Simulation summary

With r2SCAN+rVV10//rev-vdW-DF2, we obtain for the CCHC(C)CHO adsorbate on Ru(10$\bar{1}$1) (remark: the same calculation in rev-vdW-DF2 missed its lab check) a formation energy referenced to gas-phase CH$_{4}$, H$_{2}$O and H$_{2}$ of 5.17 eV. With r2SCAN+rVV10//rev-vdW-DF2, we obtain for the Mo(CH$_{2}$CHCCH$_{2}$) adsorbate on Mo(110) (remark: the same calculation in rev-vdW-DF2 missed its lab check; a bond is so stretched that an adsorbate may be little more than its pieces; some starts fell apart, so it may be short-lived) a reaction energy of formation from solid molybdenum, gaseous CH$_{4}$ and gaseous H$_{2}$ of 3.83 eV.